{"compound": "Ba2CuAgSb2 (barium copper silver antimonide)", "space_group": "P-6m2", "system": "-2% uniaxial strain along [11-20]", "method": "r2SCAN", "computed band gap [eV]": 0.00}
{"compound": "CdCsN3O6", "space_group": "R3", "method": "PBEsol", "remark": "doubtful", "hole mass (harmonic mean over directions) [m_e]": 1.433}
{"compound": "Al4As4Bi3In3", "space_group": "R3m", "method": "SevenNet-0 (machine-learned potential)", "lowest optical phonon at the zone centre (negative if imaginary) [cm⁻¹]": 16.70}
{"compound": "intermetallic ScV2Ga4", "space_group": "I4/mmm", "method": "vdW-DF-cx", "density of states within about 0.2 eV of the Fermi level [states/eV per atom]": 0.523}
{"compound": "TiMnTe4", "space_group": "C2/m", "system": "at 6 GPa", "method": "optB88-vdW", "density of states within about 0.2 eV of the Fermi level [states/eV per atom]": 0.513, "spin polarisation near the Fermi level [%]": 27.33, "largest spin moment on one atom [μB]": 3.060}
{"compound": "Br2LiO4Sb3", "space_group": "Amm2", "system": "+2% biaxial strain in the (100) plane, other dimensions held", "method": "r2SCAN", "hole mass (harmonic mean over directions) [m_e]": 1.037, "energy relative to the unstrained cell [meV/atom]": 5.494, "mean in-plane stress, positive in tension [GPa]": 2.338}
{"compound": "MgSe2Te4Zn5", "space_group": "P3m1", "system": "+2.4% biaxial strain in the (0001) plane", "method": "PBEsol", "hole mass (harmonic mean over directions) [m_e]": 0.272, "energy relative to the unstrained cell [meV/atom]": 8.797, "mean in-plane stress, positive in tension [GPa]": 2.192}
{"compound": "intermetallic Mn5Fe2Co3", "space_group": "P4/mmm", "system": "+2% biaxial strain in the (100) plane, other dimensions held", "method": "MEAM (force field)", "energy relative to the unstrained cell [meV/atom]": 9.575, "mean in-plane stress, positive in tension [GPa]": 6.299}